DFT results

According to transition-state theory on HSE06-D3(BJ)//r²SCAN+rVV10, tetrakis(ethylmethylamido)hafnium adsorbed on OH-terminated amorphous HfO$_{2}$ (6.7 OH nm⁻²) (1.19 nm² cell, gas at 10 Pa) (remark: not checked against measurements; crowded by its periodic images; includes a rearrangement of the surface; one patch of a glass that a learned potential made) has a common logarithm of the fraction of sites occupied by the intact molecule at equilibrium at 250 °C, disregarding reactions of 0.0.
According to transition-state theory on rev-vdW-DF2//r²SCAN+rVV10, tetrakis(dimethylamido)hafnium adsorbed on a full inhibitor layer of butyltrihydroxysilane (bound by Si(nBu)(OH)3 → SiC4H11O3* + ½ H2; 5.4 per nm²), less one molecule per cell, on bare tungsten(110) (1.48 nm² cell, gas at 10 Pa) (remark: not checked against measurements; the reference layer relaxed to a lower form; with estimated vibrations) has a common logarithm of the fraction of sites occupied by the intact molecule at equilibrium at 250 °C, disregarding reactions of -10.9.
According to transition-state theory on optB88-vdW//r²SCAN+rVV10, bis(ethylcyclopentadienyl)ruthenium adsorbed on a full inhibitor layer of butylsilane (bound by SiH3(nBu) → SiC4H11* + ½ H2; 6.1 per nm²) on bare Cu(111) (1.48 nm² cell, gas at 10 Pa) (remark: not checked against measurements; with estimated vibrations) has a common logarithm of the fraction of sites occupied by the intact molecule at equilibrium at 250 °C, disregarding reactions of -8.6.
According to transition-state theory on optB88-vdW//r²SCAN+rVV10, bis(ethylcyclopentadienyl)ruthenium adsorbed on a full inhibitor layer of (dimethylamino)trimethylsilane (bound by SiMe3(NMe2) → SiC3H9* + C2H6N*; 1.1 per nm²), less one molecule per cell, on Ru(0001) + (2×2)-O_hcp at θ = 1/4 (1.76 nm² cell, gas at 10 Pa) (remark: not checked against measurements; with estimated vibrations) has a common logarithm of the fraction of sites occupied by the intact molecule at equilibrium at 250 °C, disregarding reactions of 0.0.
At the transition-state theory on optB88-vdW//r²SCAN+rVV10 level, Mo(CO)6 adsorbed on a full inhibitor layer of methanethiol (bound by MeSH → CH3S* + ½ H2; 6.2 per nm²) on clean TiN(100) surface (1.78 nm² cell, gas at 10 Pa) (remark: not checked against measurements; with estimated vibrations) shows a common logarithm of the fraction of sites occupied by the intact molecule at equilibrium at 250 °C, disregarding reactions of -8.4.
At the transition-state theory on optB88-vdW//r²SCAN+rVV10 level, triisobutylaluminium adsorbed on a full inhibitor layer of (dimethylamino)trimethylsilane (bound by SiMe3(NMe2) + H* → SiC3H9* + C2H7N; 0.7 per nm²) on methyl-terminated amorphous SiO$_{2}$ with residual OH (2.8 Si-CH$_{3}$ and 1.4 OH per nm²), a model of SiOCH (1.45 nm² cell, gas at 10 Pa) (remark: not checked against measurements; one patch of a glass that a learned potential made; the slab may have a lower form; with estimated vibrations) shows a common logarithm of the fraction of sites occupied by the intact molecule at equilibrium at 250 °C, disregarding reactions of -4.7.